{"formula": "cubic HgIrY2", "sg": "Fm-3m, cubic", "xc": "PBE", "calculated band gap [eV]": 0.00}
{"formula": "monoclinic ordered Cs0.5Na0.5LaO2", "sg": "Pm, monoclinic", "xc": "r2SCAN+rVV10", "incompressibility [GPa]": 50}
{"formula": "SrGe", "sg": "Cmcm", "xc": "r2SCAN", "V/N [A^3/atom]": 28.8}
{"formula": "cubic B3C3Ce", "sg": "Pm-3n, cubic", "xc": "r2SCAN", "V/N [A^3/atom]": 8.3}
{"formula": "AlSbF6", "sg": "R-3", "xc": "r2SCAN+rVV10", "calculated band gap [eV]": 5.06}
{"formula": "LiPO2F2", "sg": "P-421m", "xc": "r2SCAN", "V/N [A^3/atom]": 13.2}
{"formula": "tetragonal H4K2Mg", "sg": "I4/mmm, tetragonal", "xc": "r2SCAN", "V/N [A^3/atom]": 19.6}
{"formula": "monoclinic CoCs2O4Sr", "sg": "P2_1/m, monoclinic", "xc": "r2SCAN+U", "magnetization M [Bohr magnetons per atom]": 0.00}
{"formula": "hexagonal AgPbY", "sg": "P-62m, hexagonal", "xc": "HSE06", "calculated band gap [eV]": 0.00}
{"formula": "orthorhombic BCs3O3", "sg": "Cmcm, orthorhombic", "case": "spin polarisation off", "xc": "PBE", "calculated smallest direct band-gap energy E_g,dir [eV]": 2.13}
{"formula": "monoclinic Br4F2NbRb2", "sg": "C2/m, monoclinic", "xc": "r2SCAN+rVV10", "V/N [A^3/atom]": 28.7}
{"formula": "Rb7Mn2F11", "sg": "I4/mmm", "xc": "r2SCAN", "maximum on-site magnetic moment [μ_B]": 4.18, "volume magnetization μ_0M [T]": 0.00, "ferromagnetic stabilization energy relative to the lowest competing magnetic order [meV per magnetic atom]": -44}
{"formula": "m-B3Ni4", "xc": "r2SCAN", "shear modulus [GPa]": 101.3, "Young's modulus E [GPa]": 266}
{"formula": "tetragonal HfO6PtSr2", "sg": "I4/m, tetragonal", "xc": "r2SCAN", "D_calc [g cm⁻³]": 8.27, "E_compound − E_competing phases [meV per atom]": -14, "cohesive energy per atom [eV atom⁻¹]": 5.97}
{"formula": "O3-CoO2", "xc": "r2SCAN+U", "D_calc [g cm⁻³]": 4.81}
{"formula": "filled skutterudite BaFe4P12", "xc": "PBE", "magnetization M [Bohr magnetons per atom]": 0.00}